First-principles data

With LAK ΔSCF on r2SCAN geometries, we obtain for an In atom (neighbours O at 2.07, 2.12, 2.16, 2.27, 2.27 and 2.30 Å; nearest metal In at 3.09 Å; 2.69 Å from the defect) at interstitial H (charge +1; as a hydroxyl; nearest metals In at 2.4 Å, In at 2.4 Å, In at 2.5 Å, In at 2.7 Å and In at 3.5 Å) in amorphous In2O3 (remark: not checked against measurements; a learned potential made the glass; the structure isn't a minimum in HSE06; without the cell's charged background, about 0.2 eV higher per unit of positive charge) an In 3d core-level binding energy shift relative to the In average in the defect-free film of 0.17 eV.